DFT results

Within r2SCAN, Hg2CdCo6Si3 (space group Cmmm, No. 65) (remark: without LO-TO splitting) is found to have a top optical phonon of 392 cm-1.
Within r²SCAN+rVV10, carbon ditelluride (space group P4_2/mnm, No. 136) (at 2 GPa) (remark: without LO-TO splitting) is found to have a top optical phonon of 1116 cm-1.
Within PBEsol, Al4FeSc2Si2 (space group I4/mmm, No. 139) (remark: without LO-TO splitting) is found to have a top optical phonon of 404 cm-1.
Within LDA, C5H3Br2N (space group Fmm2, No. 42) (remark: without LO-TO splitting) is found to have a top optical phonon of 3051 cm-1.